DFT results

| crystal | symmetry | case | functional | remark | result |
|---|---|---|---|---|---|
| cubic Y₃ScO₆ | Ia3̄, #206 | - | r2SCAN meta-GGA | - | G 69 GPa; Young's modulus (Y) 181 GPa |
| Au2I3Br | P-1 | (010) surface | r2SCAN+rVV10 | - | surface energy 0.23 J/m² |
| rhombohedral MgZr₂H₆ | R3̄m, #166 | - | r2SCAN meta-GGA | - | formation energy per atom -0.53 eV/atom |
| orthorhombic ZnAlSbTe | Pmm2, #25 | (001) surface | r2SCAN+rVV10 | may be polar | surface energy 0.66 J/m² |
| orthorhombic Na₃BeAlSi₂O₈ | P2₁2₁2, #18 | - | HSE06 hybrid DFT | - | computed band-gap energy 6.22 eV |
| A15 V₃Si | - | (110) surface | r2SCAN meta-GGA | - | surface energy 2.65 J/m² |
| orthorhombic MgB₄ | Pnma, #62 | - | derived from r2SCAN and from AFQMC on cohesion (with the RPA's size correction) | - | AFQMC cohesive energy density 0.5907 eV/Å³ |
| monoclinic BaMg₂O₃ | C2/m, #12 | - | r2SCAN meta-GGA | - | magnetic moment 0.00 μB/atom |
| Cs2O | Fm-3m | - | diffusion Monte Carlo on cohesion (with LDA's fixed nodes, against r2SCAN) | - | DMC correction to the cohesive energy 0.05 eV/atom |
| M'-type YbTaO₄ | - | - | r2SCAN meta-GGA | - | G 76 GPa; Young's modulus (Y) 195 GPa |
| hexagonal Sc₆Te₂Se | P6̄2m, #189 | - | r2SCAN meta-GGA | - | compression modulus 81 GPa |
| orthorhombic Hf₂CuN | Cmcm, #63 | - | r2SCAN meta-GGA | - | cell volume per atom 14.4 A^3/atom |